DFT results

[r2SCAN] Al₂Cu in I4/mcm, interstitial N paired with Ti substituting for Al, θ-phase, 96 lattice sites per supercell, pair distance 3.74 Å, sharing 1 host neighbour, N sitting next to 4 Al atoms: change in the relaxation volume on pairing = 1.8 Å³, largest displacement of a host atom = 0.62 Å, Bader charge of Ti = 1.09 e, shortest Ti-Al distance = 2.65 Å, displacement of Ti off the lattice site = 0.66 Å, Bader charge of N = -2.42 e
[r2SCAN] Mo in Im-3m, Mg-C pair (Mg on Mo's site and interstitial C), 108-site supercell, 2.24 Å apart, sharing 4 host neighbours, C beside 5 Mo: change in the relaxation volume on pairing = 0.3 Å³, largest displacement of a host atom = 0.36 Å, Bader charge of Mg = 1.53 e, shortest Mg-Mo distance = 2.80 Å, displacement of Mg off the lattice site = 0.04 Å, Bader charge of C = -1.55 e
[r2SCAN] Ru in P6₃/mmc, pair of off-center substitutional Cl atoms on Ru sites, supercell of 96 sites, the two Cl 2.75 Å apart on sites 2.65 Å apart, no host atom adjacent to both, 4 Ru around each: change in the relaxation volume on pairing = -1.0 Å³, largest displacement of a host atom = 0.09 Å, Bader charge of Cl = -0.50 e, shortest Cl-Ru distance (the lower of its 2 distinct values) = 2.28 Å, shortest Cl-Ru distance (the higher of its 2 distinct values) = 2.38 Å, displacement of Cl off the lattice site (the lower of its 2 distinct values) = 0.59 Å